Calculated properties

cubic MgCu2In (space group Fm-3m)
functional: LDA
lowest optical-branch frequency at the BZ center (negative for an imaginary mode): 108.8 cm⁻¹

tetragonal TiZn2Al (space group P4/mmm)
functional: HSE
remark: without LO-TO splitting
highest-frequency Γ mode without LO–TO splitting: 345 cm⁻¹

triclinic ZnCd5S4Te2 (space group P1)
functional: AK13
electron band mass: 0.23 mₑ

orthorhombic ScMgAl (space group Imma)
functional: GGA-PBEsol
lowest optical-branch frequency at the BZ center (negative for an imaginary mode): 102.9 cm⁻¹
λ: 0.353
average distance an electron travels between collisions at room temperature: 4.949 nm

ZnSiN2 (space group I-42d), -1% biaxial strain in the (110) plane
functional: GGA-PBEsol
remark: without LO-TO splitting
highest-frequency Γ mode without LO–TO splitting: 894 cm⁻¹

MgScInZn (space group Pmmm)
functional: HSE
lowest optical-branch frequency at the BZ center (negative for an imaginary mode): 91.46 cm⁻¹

MoPt2-type VPt2 (space group Immm), +2% biaxial strain in the (001) plane
functional: HSE
calculated bandgap: 0.0 eV

hexagonal NbW3CN3 (space group P-6m2)
functional: r²SCAN
ρ_ab (phonon-limited, 300 K): 24.84 μΩ-cm
ρ_ph(300 K) along c: 19.07 μΩ-cm
λ: 0.523
average distance an electron travels between collisions at room temperature: 6.656 nm

rhombohedral Au2SnSb (space group R-3m)
functional: HSE12s
calculated bandgap: 0.0 eV

Au3CuAg2 (space group C2/m), +3% uniaxial strain along [010]
functional: HSE
remark: without LO-TO splitting
highest-frequency Γ mode without LO–TO splitting: 163 cm⁻¹

Mg2CdHgS3Se (space group Pm)
functional: GGA-PBEsol
calculated bandgap: 1.1 eV

monoclinic PbSn2ZnSe4 (space group Cm)
functional: HSE
remark: doubtful
electron band mass: 0.27 mₑ

Al5P2AsBi2 (space group C2)
functional: r²SCAN
low-frequency dielectric constant: 12

hexagonal KIrS2 (space group P6_3/mmc)
functional: r²SCAN
direction-averaged hole mass m_h (harmonic mean): 0.966 mₑ

half-Heusler HfCoBi (space group F-43m)
functional: sX-LDA
calculated smallest valence-to-conduction band gap at the same k-point: 1.713 eV

orthorhombic Hf2ZrWN4 (space group Pmm2)
functional: r2SCAN+SOC
density of states within about 0.2 eV of the Fermi energy: 0.346 states/eV per atom

monoclinic AsBi3P2 (space group Cm)
functional: optB88-vdW
mean atomic volume: 29 Å^3/atom

BaCaMgAu2 (space group I-4m2)
functional: GGA-PBEsol
lowest optical-branch frequency at the BZ center (negative for an imaginary mode): 49.66 cm⁻¹
ρ_ab (phonon-limited, 300 K): 32.05 μΩ-cm
ρ_ph(300 K) along c: 32.59 μΩ-cm
λ: 0.423
average distance an electron travels between collisions at room temperature: 5.902 nm

VPt2S5Se (space group P3m1)
functional: rVV10
bulk modulus K: 47 GPa

trigonal Ta4NbVC3 (space group P3m1)
functional: GGA-PBEsol
shear modulus (VRH average): 132.8 GPa
modulus of elasticity (Hill average): 339.6 GPa
c11: 476.6 GPa
c12: 155.7 GPa
c13: 136.4 GPa
c33: 491.7 GPa

monoclinic Nb5Mo3C4 (space group Cm)
functional: WC
density of states within about 0.4 eV of the Fermi energy: 0.444 states/eV per atom

cubic Au3NbTe4 (space group P-43m), -3% biaxial strain in the (110) plane, other dimensions held
functional: SCAN
calculated smallest valence-to-conduction band gap at the same k-point: 1.270 eV

tetragonal Sc5Co4Ni (space group P4/mmm), +1.6% uniaxial strain along [100]
functional: r²SCAN
density ρ: 5.509 g/cm3
mean nearest-neighbour distance: 2.714 angstrom
minimum first-shell distance around Co: 2.694 angstrom
d_max from Co to its first coordination shell: 2.757 angstrom
average transverse strain: -0.346 %

orthorhombic Pb2MgSSe2 (space group Imm2), -0.75% uniaxial strain along [100]
functional: r²SCAN
ΔE vs. the undeformed cell: 0.338 meV per atom
uniaxial stress (+ tensile, − compressive): -0.568 GPa

orthorhombic YPtNi (space group Imma)
functional: MACE-MPA-0 (machine-learned potential)
lowest optical-branch frequency at the BZ center (negative for an imaginary mode): 67.78 cm⁻¹

monoclinic Mg6S5Te (space group Cm)
functional: GGA-PBEsol
electron band mass: 0.24 mₑ

orthorhombic Cs2Rb2NaAg3S4 (space group Fmm2)
functional: MVS
electron band mass: 0.29 mₑ

rhombohedral TaW2N3 (space group R32)
functional: LDA
density of states within about 0.4 eV of the Fermi energy: 0.430 states/eV per atom
E_mix (ref. WN and TaN, both P-6m2): -5.944 meV per atom

monoclinic LiAl2S3I (space group Cm)
functional: r²SCAN
remark: without LO-TO splitting
highest-frequency Γ mode without LO–TO splitting: 467 cm⁻¹

rock-salt TiC (space group Fm-3m), +2% uniaxial strain along [111]
functional: PET-MAD-S 1.6 (machine-learned potential)
lowest optical-branch frequency at the BZ center (negative for an imaginary mode): 455.1 cm⁻¹

orthorhombic Y2ScInN4 (space group Cmmm), -1.2% biaxial strain in the (001) plane
functional: r²SCAN
remark: without LO-TO splitting
highest-frequency Γ mode without LO–TO splitting: 645 cm⁻¹

rhombohedral Y3Se2SF3 (space group R32)
functional: GGA-PBEsol
mean atomic volume: 17 Å^3/atom